Simulation summary

Q: What does r2SCAN give for Cu3VSe2S2 (Cmm2) (-2.4% biaxial strain in the (010) plane)?
A: The average electron effective mass is 1.47 m_0.

Task: estimate the r2SCAN result for Cs2MoHgF6 (Fm-3m).
Answer: largest local spin magnetic moment μ_spin 1.122 μ_B

Task: estimate the PET-OMAD-S+D3(BJ) (machine-learned potential) result for ordered Mg0.5Zn0.5Se (R3m) (ε_[0001] = +1.5%, uniaxial).
Answer: average volume per atom 23.6 A^3/atom

Task: estimate the PBE result for alpha-cristobalite silicon(IV) oxide (P41212) (ε_[001] = -0.5%, uniaxial).
Answer: mean lateral strain ε_lat -0.017 %

In the lab, unstrained Fe (bcc, Im-3m) shows an ordered moment of 2.22 μB (for Fe, polarised neutron diffraction).
Q: What does PBE give for bcc Fe (Im-3m) (+3% biaxial strain in the (001) plane)?
A: The DOS near E_F (about ±0.2 eV) is 1.016 states/eV per atom, the mean magnitude of the group velocity on the Fermi surface is 3.712 10⁵ m/s, the spin polarisation in the vicinity of the Fermi level is 39.14 %, the largest local spin magnetic moment μ_spin is 2.230 μ_B, the E(ε) − E(0) is 17.44 meV/atom and the ⟨σ_∥⟩ (tension positive) is 7.511 GPa.

Task: estimate the r2SCAN result for lead strontium zirconium oxide (PbSrZr2O6) (Pmm2).
Answer: theoretical VBM–CBM gap 3.90 eV

Q: What does PET-OMat-S (machine-learned potential) give for the Th-Ni-Al compound ThNi4Al8 (I4/mmm)?
A: The lowest optical-branch frequency at the BZ center (negative for an imaginary mode) is 84.92 cm⁻¹.

Q: What does r2SCAN give for magnesium manganese oxide (Mg4MnO5) (P3m1)?
A: The largest local spin magnetic moment μ_spin is 4.470 μ_B.

Q: What does MACE-MPA-0 (machine-learned potential) give for the V-Fe-Co-Ga compound V2Fe3CoGa2 (R3m)?
A: The heat of formation is -0.28 eV/atom.

Q: What does PBE+D3(BJ) give for MoVS2Se2 (P3m1) (+1.5% isotropic strain within the (0001) plane)?
A: The length of lattice vector a is 3.262 Å, the unit cell dimension c is 12.05 Å, the density is 5.516 g cm⁻³, the mean nearest-neighbor separation is 2.427 Å, the shortest bond length from S to its first coordination sphere is 2.352 Å and the longest S–neighbour distance in the first coordination sphere is 2.413 Å.

Q: What does rVV10 give for Sc2Ge2Te5 (P-3m1) (remark: without LO-TO splitting)?
A: The top zone-centre optical mode is 227 cm⁻¹.

Q: What does PBEsol give for titanium niobium carbide (Ti3Nb3C4) (P-3m1) (under 5 GPa)?
A: The average volume per atom is 12.2 A^3/atom.